Crystal	Space group	System	Method	Remark	Result
hafnium-doped rocksalt AlN, dopant site fraction 12.5%, compensating cation-vacancy site fraction 4.17%	-	fully relaxed, single Al₄₀Hf₆N₄₈ SQS	HSE06 on r2SCAN+rVV10 geometries	not checked against measurements	valence-band maximum relative to that of the wurtzite phase, aligned at the anions 0.12 eV; ΔE_c relative to wurtzite (anion-aligned) -0.43 eV
isolated surface vacancy on fcc-Ir(210)	-	surface reconstruction not considered	DFT-PBEsol	not checked against measurements; this ideal face wouldn't be stable in equilibrium	formation energy E_f, bulk reference -0.23 eV
amorphous Ga-Zn oxide (Ga:Zn = 5:1)	-	O atom (bonded to 2 Ga and 1 Zn; to 3 Ga and 1 Zn without the defect; 2.33 Å from the defect) at an O vacancy holding one H (charge -1; as H on metal; the missing O was bonded to 2 Ga and 2 Zn; nearest metals Ga at 1.4 Å, Ga at 1.7 Å, Ga at 2.1 Å, Ga at 3.0 Å and Ga at 3.6 Å)	DFT-r2SCAN	such values missed their lab check; a learned potential made the glass; metals trap two of the electrons, and in HSE06 such forms are almost never as stable as charge +1	C_Q (e²qQ/h) of ¹⁷O 5.22 MHz; electric field gradient asymmetry parameter 0.53
180° domain wall on the (112̄0) plane in wurtzite Al₀.₄₁₇Ga₀.₅₈₃N	-	armchair inversion domain boundary, single random configuration of 240 sites	HSE06 on r2SCAN+rVV10 geometries	not checked against measurements	domain wall formation energy per unit area 342 mJ/m²; mean energy barrier for one-step propagation of a planar domain wall 333 mJ/m²
SnF₄(001) surface	-	reaction Sn* + 4 F* + 4 Hacac(g) → Sn vacancy + Sn(acac)4(g) + 4 HF(g) at a top Sn atom (originally bonded to 6 F), A = 1.65 nm² per surface cell	rev-vdW-DF2//r2SCAN+rVV10	r2SCAN+rVV10 missed its lab check on which materials etch	overall reaction energy, normalized per atom removed 3.87 eV
bare α-Al2O3(0001)	-	ordered monolayer of the carboxylic acid C3H6O2 (R-COOH → RCOO* + H*, R = ethyl, H* on a surface anion), 5.11 molecules per nm², 1 per cell	r2SCAN+rVV10 on rev-vdW-DF2 geometries	not checked against measurements	ΔE_rxn per molecule (vs uncoated surface + gas, negative if favourable) -2.45 eV
a-SiO₂ (4.1 OH/nm²)	-	MoCl5 adsorbed on a full inhibitor layer of butanoic acid (bound by nPrCOOH + OH* → C4H7O2* + H2O; 3.4 per nm²), slab cell with a surface area of 1.45 nm²	r2SCAN+rVV10	one patch of a glass that a learned potential made; the slab has a lower form	minimum interatomic distance between Mo of the adsorbed molecule and O of the inhibitor layer 2.24 angstrom; vertical distance of the precursor's Mo above the undisturbed layer's highest heavy atom -1.9 angstrom; adsorbate net charge from Bader analysis -0.07 e
reaction Ru(dmbd)(CO)3* + O* → Ru(CO)3* + CH3C(CH2)C(CH2)(CH3)O* on Ru(0001) precovered with 5.0 O per nm²	-	1.59 nm² cell, dmbd: 2,3-dimethylbutadiene	harmonic transition-state theory on r2SCAN+rVV10//rev-vdW-DF2	the same calculation in rev-vdW-DF2 missed its lab check on clean surfaces' barriers; only an estimate, as no saddle converged; may be too fast, as any rise to the separated fragments isn't counted	base-10 logarithm of the per-site forward rate constant in s⁻¹ at 200 °C and unit coverages -23.2; base-10 logarithm of the per-site forward rate constant in s⁻¹ at 300 °C and unit coverages -16.4; base-10 logarithm of the per-site forward rate constant in s⁻¹ at 400 °C and unit coverages -11.5
Al₂O₃/4H-SiC(0001) stack	-	Al atom (bonded to 6 O at 1.81 to 2.14 Å; 1.9 Å into the amorphous Al2O3 from the interface at the Si face (0001) of 4H-SiC) in a stack	PBEsol ΔSCF on HSE06 geometries	atoms' shifts narrowly missed their lab check; one small model of the interface; the frozen core made Al's shifts 12% off in test molecules	Al 2p XPS peak shift towards higher binding energy from the average position inside the amorphous Al₂O₃ -0.88 eV; Al 2p binding energy shift without final-state screening, measured from the average line inside the amorphous Al₂O₃ -0.70 eV; Al 2p final-state shift vs. the mean BE inside the a-Al₂O₃ layer -0.18 eV
the aqueous cleavage of the Si-O bond of Si(CH2SiH3)(OH)2-OSiH3 (a cluster model of a low-k film or a silane's monolayer) by F⁻	-	3 further explicit waters, etchant at 1 mol/L, associative path	ωB97M-V/C-PCM//B3LYP-D4	this method missed its lab check; the change with temperature is unreliable	log10 k (Eyring, per bond, k in s⁻¹, 80 °C, 1 M etchant) 1.8
bare (001) β-Mo₂N	-	surface Mo atom (bonded to 3 N; 0.3 Å below the surface's top heavy atom; one of 8 alike)	PBEsol ΔSCF on r2SCAN+rVV10 geometries	its lab check passed, but had no case like this	Mo 3d5/2 CLS relative to the substrate component -0.12 eV
the reaction 2 Ru(EtCp)2(g) + 3 SiH4(g) → Ru2Si3(s) + 8/3 cyclo[C(CHCH3)CHCHCHCH](g) + 8/3 C2H4(g) + 4 CH4(g)	-	-	optB88-vdW//rev-vdW-DF2	this method missed its lab check, putting depositions too far uphill	electronic contribution to the reaction energy -3.26 eV; reaction free energy at 200 °C with each gas at 1 bar -6.36 eV; reaction free energy at 300 °C with each gas at 1 bar -7.09 eV; reaction free energy at 400 °C with each gas at 1 bar -7.80 eV
cubic diamond (C)	-	Bi_C center, defects of charge +1 at 1 × 10²⁰ cm⁻³, no scattering by free electrons or holes	HSE06 (partly with r2SCAN force constants) + T-matrix and Boltzmann transport	the same calculation in r2SCAN missed its lab check on dopants that give free carriers; from a small supercell, whose images affect the defect strongly	κ_L (300 K, boundary MFP 20 nm) 63.2 W/mK; κ_L (300 K, boundary MFP 100 nm) 170 W/mK; κ_L (300 K, boundary MFP 1000 nm) 305 W/mK
aqueous cleavage of the Si-O bond of Si(OH)2-O in the ring Si(OH)2O(Si(OH)2O)2 (a cluster model of strained SiO2) by F⁻	-	1 M etchant, 3 more waters treated explicitly, associative channel	ωB97M-V/SMD//B3LYP-D4	this method missed its lab check	effective activation Gibbs energy at 25 °C (maximum rise above the lowest preceding minimum, reactants included) 50.3 kJ mol⁻¹; log10 k (Eyring, per bond, k in s⁻¹, 25 °C, 1 M etchant) 4.0; log_10 of the second-order transition-state theory rate constant per bond in M⁻¹ s⁻¹ (25 °C, dilute limit) 6.1
W₂N	I4₁/amd	Ta diffusing interstitially	RPBE on r2SCAN geometries	not checked against measurements; the host's order may not be its lowest	energy of the true interstitial relative to the lowest-energy configuration, in which it occupies a host site 1.12 eV
two-atom system of uncharged S and Nb in free space	-	pair energy minus the sum of the isolated-atom energies, lowest state found	scalar-relativistic CCSD(T)	not checked against measurements	E_int at R = 1.2 Å 45.57 eV; E_int at R = 1.3 Å 28.04 eV; E_int at R = 1.4 Å 16.17 eV; E_int at R = 1.5 Å 8.152 eV; E_int at R = 1.6 Å 2.753 eV; E_int at R = 1.8 Å -3.104 eV
(La, F) co-doped anatase TiO₂ (2 La_Ti + 2 F_O in 8 f.u.)	-	lowest-energy arrangement identified, zero stress, space group P1̄, ideal anatase setting with a ≤ b, monodomain, clamped (constant-strain) response at 0 K	DFT (LDA)	the same calculation in r2SCAN+rVV10 missed its lab check; the anatase cell is partly reconstructed	orientationally averaged static dielectric constant 38.1; static dielectric tensor component ε_aa 29.0; b-axis static dielectric constant 55.8; c-axis static dielectric constant 29.4
diethylzinc on clean Cu(111)	-	coverage 0.67 per nm², reacted: split into ZnC2H5 (on Cu) and C2H5 (on Cu), 1 Zn-C bond opened	vdW-DF2	the same calculation in r2SCAN+rVV10 missed its lab check; other products may be lower	reactive adsorption energy relative to the gas-phase molecule (negative = exothermic) -0.60 eV
polar Pca2₁ phase of Hf₀.₇₅Zr₀.₂₅O₂ with 6.25 cat.% Sc and compensating vacancies on 1.56% of O sites	-	fully relaxed, single Hf₂₃Zr₇Sc₂O₆₃ SQS	DFT-HSE06	-	ε_r^S (static, mean) 21.5; clamped static relative permittivity along a (long axis) 18.8; ε_b at fixed strain (static) 22.7; static dielectric constant along the polar c axis at fixed strain 22.9
the aqueous cleavage of the Ge-Ge bond of GeH(GeH3)(SiH3)-GeH3 (a cluster model of SiGe) by HF	-	3 further explicit waters, etchant at 1 mol/L, direct path with no adduct	ωB97M-V/SMD//B3LYP-D4	this method missed its lab check	Gibbs energy change ΔG for forming the prereaction complex from the separated reactants at 25 °C 26.2 kJ mol⁻¹; activation free energy with respect to the isolated reactants at 25 °C (Ge–Ge scission with Ge–F formation and 4 H transfers) 165.1 kJ mol⁻¹; product-complex free energy at 25 °C, referenced to the free reactants 33.0 kJ mol⁻¹
W (110), bare	-	reaction [C2H5O]* + Ru(tmm)(CO)3 → [C2H5O]Ru(tmm)(CO)2* + CO (Ru(tmm)(CO)3 = tricarbonyl(trimethylenemethane)ruthenium) at a full inhibitor layer of ethanol (bound by EtOH → C2H5O* + ½ H2; 6.7 per nm²), slab cell with a surface area of 1.48 nm²	optB88-vdW//r2SCAN+rVV10	not checked against measurements; from a constrained structure, not a true saddle	TS energy relative to separated reactants 4.94 eV; ΔE‡ (from the adsorbed state) 5.47 eV
monoclinic HfO2	P21/c	C on O's site, charge +1, spin 1/2, on the O site with 3 Hf at a mean 2.08 Å, about C1 symmetry, nucleus: O with 3 Hf at 2.05 to 2.13 Å, 2.72 Å from the atom with the most spin	PBEsol on HSE06 geometries	-	isotropic hyperfine interaction with the oxygen-17 nucleus -6.51 MHz; ¹⁷O anisotropic hfi parameter (A∥ − a)/2 -4.43 MHz; integrated spin magnetization in the atom's Voronoi volume 0.035 electrons
bare a-InGaZnO₄ slab	-	etch step HBr(g) → Br (on 2 Zn) + H (on 1 O) (HBr splitting its H-Br bond, starting over In and O), A = 1.16 nm² per surface cell	HSE06-D3(BJ)//r2SCAN+rVV10	not checked against measurements; one patch of a glass that a learned potential made	ΔE_rxn (separated reactants → product) -2.88 eV
gaseous Mo(iPrCp)H2⁺	-	triplet, rearranged, cation of: dihydrido(isopropylcyclopentadienyl)molybdenum	ωB97X-D3(BJ)	-	Mo partial atomic charge (Hirshfeld) 0.58 e; Hirshfeld atomic spin population of molybdenum 1.77